Relaxed structures from a DFT study of the aqueous cleavage of the Si-O bond of SiF3-OSi(OH)3 (a cluster model of SiO2) by water; 1 further explicit water

They can include metastable forms and fragments. Learned potentials proposed many of the starting structures.

The reactants' complex (3 F, 7 H, 6 O and 2 Si atoms, singlet), relaxed in B3LYP-D4 in a continuum of water:
18
pbc="F F F"
O -1.827 0.266 0.939
Si -0.945 -1.093 0.859
O -1.962 -2.291 1.263
O 0.376 -1.109 1.803
O -0.438 -1.298 -0.706
Si 0.255 -0.896 -2.06
F -0.147 0.56 -2.542
F 1.838 -0.92 -1.967
F -0.146 -1.893 -3.224
O 1.99 0.88 0.998
O -0.246 2.366 0.214
H 2.552 0.659 0.24
H -1.639 -3.202 1.317
H 1.071 -0.433 1.571
H -0.361 3.209 0.681
H 1.312 1.502 0.649
H -1.361 1.105 0.695
H -0.322 2.587 -0.729

The products' complex (3 F, 7 H, 6 O and 2 Si atoms, singlet), relaxed in B3LYP-D4 in a continuum of water:
18
pbc="F F F"
O -0.348 0.275 2.117
Si -0.855 -1.041 1.299
O -1.973 -0.713 0.15
O -1.541 -1.967 2.457
O 0.374 -1.792 0.511
Si 1.065 -0.1 -2.212
F 2.361 -0.255 -1.31
F 1.574 0.572 -3.562
F 0.558 -1.541 -2.63
O -0.107 0.728 -1.53
O 0.286 2.397 0.429
H -0.087 1.069 1.599
H -1.632 -0.239 -0.631
H -1.824 -2.865 2.23
H 1.222 -1.902 0.966
H 0.058 1.449 -0.842
H 1.184 2.764 0.489
H -0.312 3.162 0.47

An intermediate (3 F, 7 H, 6 O and 2 Si atoms, singlet), relaxed in B3LYP-D4 in a continuum of water:
18
pbc="F F F"
O -0.259 -1.813 1.024
Si -0.31 -1.522 -0.589
O -1.62 -2.155 -1.323
O 1.009 -2.209 -1.253
O -0.32 0.093 -0.685
Si 0.41 1.5 -1.05
F -0.389 2.75 -1.698
F 0.978 1.01 -2.533
F 1.902 1.809 -0.497
O -0.046 0.481 2.559
O -0.259 2.133 0.606
H -0.29 -2.719 1.366
H -2.499 -1.792 -1.134
H -0.007 3.03 0.883
H 1.114 -2.215 -2.216
H 0.821 0.519 2.992
H -0.089 -0.407 2.134
H -0.147 1.506 1.414

An intermediate (3 F, 7 H, 6 O and 2 Si atoms, singlet), relaxed in B3LYP-D4 in a continuum of water:
18
pbc="F F F"
O -1.75 -0.591 2.031
Si -1.625 0.037 0.532
O -3.179 0.253 0.099
O -0.808 1.486 0.529
O -0.826 -0.9 -0.517
Si 0.705 -1.542 -0.64
F 0.45 -2.006 -2.242
F 0.957 -3.109 -0.246
F 1.067 -1.113 0.969
O 1.952 -0.494 -1.12
O 1.65 1.825 -0.194
H 2.219 1.991 0.581
H -3.379 0.679 -0.748
H -1.165 2.223 1.05
H 1.877 0.875 -0.578
H 2.106 -0.466 -2.078
H -0.934 -0.92 2.44
H 0.682 1.773 0.131

An intermediate (3 F, 7 H, 6 O and 2 Si atoms, singlet), relaxed in B3LYP-D4 in a continuum of water:
18
pbc="F F F"
O 1.433 0.454 1.954
Si 0.304 1.074 0.959
O -0.936 1.622 1.849
O 0.763 2.364 0.084
O -0.286 -0.138 -0.049
Si 0.673 -1.116 -1.344
F 1.535 -1.96 -2.487
F 0.241 -2.457 -0.547
F -0.434 -0.622 -2.418
O 1.938 -0.175 -0.865
O -2.73 -0.74 0.018
H 2.193 0.011 1.545
H -1.292 1.083 2.571
H 1.44 2.221 -0.595
H 2.79 -0.317 -1.305
H -1.303 -0.362 0.004
H -3.29 -0.008 -0.289
H -3.04 -0.937 0.917
